Simulation summary

| crystal | symmetry | theory | computed E_g (direct) [eV] |
|---|---|---|---|
| LuScRh2Te2 | P-4m2 | LDA | 0.158 |
| Sr₃CaHg₄O₈ | Pm, no. 6 | HSE06 | 1.572 |